DFT-r2SCAN predicts that rutile SnO₂ (P4₂/mnm, tetragonal) has a ΔE (vs. Pbcn phase) of -16.82 meV/atom. vdW-DF-C09 gives rutile (TiO₂) a ΔE (vs. Pbcn phase) of 13.18 meV/atom.